At the RPBE level, Rh3CuAl2 in P-3m1 (remark: −0.11 eV on another face) shows a RPBE-calculated ΔE_ads(H) − ΔE_ads(OH) of -0.31 eV.